First-principles data

Pt2 S2 Te4 Zr1 (P3m1) (at 0.5 GPa) was studied in r²SCAN, where its density of states within about 0.2 eV of the Fermi level equals 0.387 states/eV per atom. ordered Zr0.5Ti0.5Te2 (P2/m) was studied in HSE06+D3(BJ) (remark: doubtful), where its density of states within about 0.2 eV of the Fermi level equals 0.250 states/eV per atom. Within r²SCAN, RuO2 (P42/mnm) (+1.5% biaxial strain in the (110) plane) is found to have a density of states within about 0.2 eV of the Fermi level of 0.516 states/eV per atom, an energy relative to the unstrained cell of 9.806 meV/atom and a mean in-plane stress, positive in tension of 9.763 GPa. Within HSE, La1 Si1 Zn1 (Pmmm) is found to have a density of states within about 0.2 eV of the Fermi level of 0.525 states/eV per atom. Ta2NbAu (P4/mmm) was studied in LDA, where its density of states within about 0.2 eV of the Fermi level equals 0.894 states/eV per atom and its mean Fermi velocity equals 3.832 10⁵ m/s. La1 O1 Se2 Te1 (P4/nmm) was studied in LDA (VWN), where its density of states within about 0.2 eV of the Fermi level equals 0.155 states/eV per atom. C1 Ge2 Si2 (R3m) (+2.4% biaxial strain in the (0001) plane) was studied in GGA-PBEsol, where its density of states within about 0.2 eV of the Fermi level equals 0.135 states/eV per atom, its energy relative to the unstrained cell equals 9.871 meV/atom and its mean in-plane stress, positive in tension equals 4.004 GPa. orthorhombic NiGe (-1% uniaxial strain along [001]) was studied in GGA-PBEsol, where its density of states within about 0.2 eV of the Fermi level equals 0.288 states/eV per atom, its energy relative to the unstrained cell equals 0.461 meV/atom and its uniaxial stress, positive in tension equals -1.145 GPa. A15 V3Au (-1.6% biaxial strain in the (110) plane) was studied in r²SCAN+SOC, where its density of states within about 0.2 eV of the Fermi level equals 1.592 states/eV per atom, its energy relative to the unstrained cell equals 7.041 meV/atom and its mean in-plane stress, positive in tension equals -5.142 GPa. Cu1 Nb2 Ti3 (P4/mmm) was studied in r²SCAN, where its density of states within about 0.2 eV of the Fermi level equals 1.470 states/eV per atom, its Drude plasma energy (mean over directions) equals 5.128 eV, its Drude plasma energy (in the basal plane) equals 5.955 eV, its Drude plasma energy (along c) equals 2.821 eV, its resistivity times mean free path, ρλ (mean over directions) equals 6.465 10⁻¹⁶ Ω m² and its resistivity times mean free path, ρλ (in the basal plane) equals 4.814 10⁻¹⁶ Ω m². Within LDA, TaC (Cmcm) (on the lattice of TaB) is found to have a density of states within about 0.2 eV of the Fermi level of 0.496 states/eV per atom and a mean Fermi velocity of 6.510 10⁵ m/s. Within LDA, Bi1 Cu1 Zn1 (F-43m) (on the lattice of CuSnBi) is found to have a density of states within about 0.2 eV of the Fermi level of 0.425 states/eV per atom and a mean Fermi velocity of 9.174 10⁵ m/s. Within r²SCAN+SOC, A15 V3Ir (Pm-3n) (+3% uniaxial strain along [001], other dimensions held) is found to have a density of states within about 0.2 eV of the Fermi level of 0.547 states/eV per atom, an energy relative to the unstrained cell of 17.12 meV/atom and a uniaxial stress, positive in tension of 13.11 GPa. Within GGA-PBEsol, Ag3CeBi2 (P-3m1) is found to have a density of states within about 0.2 eV of the Fermi level of 1.723 states/eV per atom, a spin polarisation near the Fermi level of 92.48 % and a largest spin moment on one atom of 0.896 μB. Within LDA+SOC, Ag1 Pd2 W1 (P4/mmm) (+0.75% biaxial strain in the (001) plane) is found to have a density of states within about 0.2 eV of the Fermi level of 0.479 states/eV per atom and a mean Fermi velocity of 5.281 10⁵ m/s. B1 C1 Ni4 Sc2 Si2 (Amm2) was studied in AM05, where its density of states within about 0.2 eV of the Fermi level equals 0.679 states/eV per atom.